Simulation summary

When NaLaGeSe4 (space group I222) is calculated with r²SCAN+rVV10, the magnetic moment is 0.0 μB/atom.

When NaHg₂ intermetallic (space group No. 191) is calculated with PBEsol, the mass density is 10.06 g/cm³ and the Fermi-level density of states is 0.32 per eV per atom. As measured, NaHg2 (P6/mmm) has a density of 9.94 g/cm³ (modified AlB2 type).

When Os2B3 (space group P63/mmc) is calculated with time-dependent r²SCAN, the energy of the dominant peak in the electron energy-loss spectrum from time-dependent DFT is 28.8 eV.

We ran HSE06 on the cesium rubidium silver antimonide Cs₂Rb₃AgSb₂ (space group No. 160) and found that its calculated bandgap is 1.5 eV.

We ran r²SCAN+rVV10 on Tl₂IBr (space group No. 51) and found that its heat of formation is -0.8 eV/atom.

We ran HSE06 on wurtzite aluminum antimonide and found that its calculated min. direct gap is 1.64 eV and its calculated band gap in the presence of spin-orbit coupling is 1.41 eV. Experimentally, AlSb (F-43m) has a smallest direct gap of 2.27 eV (300 K). Experimentally, AlSb (zincblende, F-43m) has a band gap of 1.6 eV (0 K).

When the silver sulfide Ag₃S₈ (space group No. 148) is calculated with r2SCAN, the signed distance to the hull of all other phases (positive above) is 93 meV atom⁻¹ and the Fermi-level density of states is 0.68 per eV per atom.

When the thallium copper indium selenide Tl₂CuIn₃Se₆ (space group No. 160) is calculated with r2SCAN, the heat of formation is -0.6 eV/atom.

We ran time-dependent LDA on the lithium aluminum chloride Li₃AlCl₆ (space group No. 146) and found that its energy of the dominant peak in the electron energy-loss spectrum from time-dependent DFT is 18.7 eV.

We ran r2SCAN on CsKPdI6 (space group F-43m) and found that its atomic volume is 50 Å³/atom.

When Ta₂SbS₄ (space group No. 160) is calculated with r2SCAN, the atomic volume is 20 Å³/atom.

We ran r2SCAN on the magnesium niobium oxide MgNb₂O₄ (space group No. 44) and found that its calculated min. direct gap is 1.77 eV.

We ran r2SCAN on Li2MgSnS4 (space group I-4) and found that its heat of formation is -1.2 eV/atom.

When BaPt₂Cd₂ intermetallic (space group No. 139) is calculated with r2SCAN, the magnetic moment is 0.0 μB/atom.

We ran r2SCAN on Ca₃MgPd₂Cd₄ intermetallic (space group No. 127) and found that its mass density is 5.82 g/cm³, its signed distance to the hull of all other phases (positive above) is 11 meV atom⁻¹, its energy of cohesion is 2.55 eV/atom and its Fermi-level density of states is 0.50 per eV per atom.

When the zirconium selenide Zr₂Se (space group No. 58) is calculated with r²SCAN, from the optical spectrum, the intraband plasma energy ħω_p is 2.17 eV.

We ran PBEsol, quasi-harmonic to first order on the titanium molybdenum tin carbide Ti₂Mo₂SnC₃ (space group No. 156) and found that its PBEsol coefficient of linear thermal expansion (CLTE) at 300 K, averaged over the three axes is 7.4 ppm/K, its DFT-PBEsol average linear TEC in the range 300–1000 K is 8.8 ppm/K and its Grüneisen γ (PBEsol, 300 K) is 1.86.

We ran r2SCAN on the scandium zirconium carbide ScZr₂C (space group No. 194) and found that its atomic volume is 19 Å³/atom.

When Ti2Au2Cd9 (space group I4/mmm) is calculated with r²SCAN+rVV10, the transport spin polarization (negative if minority spins dominate) is 0.0 %, the v_F (rms) is 9.05 10⁵ m/s, the lowest plasma frequency ω_p along any direction is 4.43 eV, the ρλ product is 13.4 10⁻¹⁶ Ω m², the resistivity × electron MFP, best axis is 11.7 10⁻¹⁶ Ω m² and the (ρλ)_max (worst axis) is 18.9 10⁻¹⁶ Ω m².

When LuBiSe (space group P4/nmm) is calculated with r²SCAN+rVV10, the heat of formation is -1.2 eV/atom.

We ran r²SCAN+rVV10 on Ga₃IrSeS₂ (space group No. 8) and found that its heat of formation is -0.7 eV/atom.

We ran LDA on cubic silicon diphosphide and found that its absorption length at 30.4 nm (TDDFT) is 262.5 nm, its absorption length at 58.4 nm (TDDFT) is 28.4 nm, its R(30.4 nm) from TDDFT is 0.37 %, its R(58.4 nm) from TDDFT is 21.2 % and its attenuation length at λ = 30.4 nm normalized to its value at λ = 58.4 nm is 9.2.

When Nb₇B₄C₄ (space group No. 71) is calculated with r²SCAN+rVV10, the heat of formation is -0.8 eV/atom.

We ran optB86b-vdW on 3R-tantalum disulfide (space group No. 160) and found that its mass density is 7.01 g/cm³, its signed distance to the hull of all other phases (positive above) is -5 meV atom⁻¹ and its Fermi-level density of states is 0.79 per eV per atom. When TaS2 (hexagonal) is measured, the density is 6.86 g/cm³ (298 K).

We ran r2SCAN on SrRh2P2 (space group I4/mmm) and found that its mass density is 6.38 g/cm³ and its Fermi-level density of states is 0.60 per eV per atom.

When Mg₂B₃C (space group No. 25) is calculated with r2SCAN, the heat of formation is -0.1 eV/atom.

When NaSbTe₂ (space group No. 166) (temperature: 600, carriers: holes, doping: 19) is calculated with PBEsol, the longitudinal sound velocity is 3.2 km/s.

When the lanthanum ruthenium iodide La₂Ru₂I (space group No. 194) is calculated with PBEsol, the mass density is 7.26 g/cm³ and the Fermi-level density of states is 1.07 per eV per atom.

When the cobalt nickel beryllium silicide CoNiBeSi (space group No. 166) is calculated with r2SCAN, the bulk modulus B_0 is 217 GPa.

We ran r2SCAN on the gold tin antimonide AuSnSb (space group No. 198) and found that its mass density is 9.70 g/cm³, its signed distance to the hull of all other phases (positive above) is 13 meV atom⁻¹, its energy of cohesion is 3.18 eV/atom and its Fermi-level density of states is 0.32 per eV per atom.

We ran HSE06, on the structure from r²SCAN on NaSbBr2F2 (space group P-1) and found that its HSE06 electronic dielectric constant is 3.29.

We ran r²SCAN+rVV10 on the lanthanum copper iodide La₂Cu₂I (space group No. 194) and found that its atomic volume is 27 Å³/atom.